Q: What does r2SCAN+rVV10 on rescaled PBEsol geometries give for the titanium mononitride (223) surface (space group Fm-3m) (unreconstructed stepped surface off Ti-terminated (111), next-to-lowest-energy edge termination in PBEsol with chemical potentials midway between the pure-element limits, lowest-CN atom Ti with 3 neighbours, 0.33 extra N atoms per step period beyond the bulk and terrace stoichiometry) (remark: not checked against measurements; run without spin, though a magnetic state lies lower)?
A: The work function is 4.37 eV.
In experiments on TiN (Fm-3m), the work function is 3.75 eV.

Q: What does r2SCAN+rVV10 on rescaled PBEsol geometries give for the (855) surface of W (space group Im-3m) (unreconstructed, vicinal to (211)) (remark: not checked against measurements; run without spin, though a magnetic state lies lower)?
A: The work function is 4.33 eV.
In experiments on W (Im-3m), the work function is 4.55 eV (thermionic).

Task: estimate the DFT-r2SCAN result for brittle cleavage along a (10-10) sheet of Ru solutes occupying Ta lattice sites in tantalum mononitride (space group P-6m2) (WC-type structure, 2.95 Ru per nm² or 1 per 4 primitive cells of the plane, neutral cell, cut between atomic planes 1.70 Å apart, with N outermost on one side and Ta on the other, with Ru on the relaxed surface after cleaving) (remark: r2SCAN probably overstates the clean faces' magnetism; the clean faces are a reconstruction, which may need heat to form).
Answer: work function (of the face with Ru, on the side cut with Ta outermost) 4.27 eV